Simulation summary

Task: estimate the r2SCAN on r2SCAN+rVV10 geometries result for the reaction Si-O + H2O → Si-OH + H-O of one molecule with one Si-O bond in Si4O5N2 in non-crystalline form (at a typical Si–O–Si linkage of 128°, breaking bond 1.62 Å, target Si bonded to 4 O, leaving O to 2 Si) (remark: not checked against measurements; a learned potential made the glass).
Answer: initial-state energy (molecule next to the bond) referenced to the free gas and the bare glass -0.27 eV

Q: What does rev-vdW-DF2//r2SCAN+rVV10 give for H2O adsorbed on a full inhibitor layer of butylphosphonic acid (bound by BuPO3H2 + OH* → PC4H10O3* + H2O; 5.4 per nm²) on amorphous Al2O3 with 7.2 OH/nm² (supercell area of 1.11 nm²) (remark: r2SCAN+rVV10 missed its lab check on layers' densities and losses; one patch of a glass that a learned potential made; the reference surface relaxed to a lower form; the slab has a lower form)?
A: The molecular adsorption energy (negative if bound) is -0.38 eV.